- bare TiN(100) surface versus an amorphous SiO2 surface with 4.1 OH per nm², initial uptake of tricarbonyl(trimethylenemethane)ruthenium after the inhibitor pyridine (100 Pa; a full layer wherever it stays), 10 Pa precursor partial pressure: transition-state theory on rev-vdW-DF2//r2SCAN+rVV10 (no better than guessing on published processes) (remark: this method missed its lab check on sticking probabilities; first steps on ideal surfaces, not a film's selectivity; one patch of a glass that a learned potential made; the limits are for a further step that takes 1 s or no time; the reference surface relaxed to a lower form; the slab has a lower form; this approach missed its lab check on selectivity; uptake on TiN(100) is rough) lower bound of log10 of the TiN(100)-to-SiO2 uptake-rate ratio at 150 °C -22.2, lower bound of log10 of the TiN(100)-to-SiO2 uptake-rate ratio at 250 °C -20.5, lower bound of log10 of the TiN(100)-to-SiO2 uptake-rate ratio at 350 °C -19.1, upper bound on log10(r_TiN(100)/r_SiO2) at 150 °C -15.4, upper bound on log10(r_TiN(100)/r_SiO2) at 250 °C -10.4, upper bound on log10(r_TiN(100)/r_SiO2) at 350 °C -6.8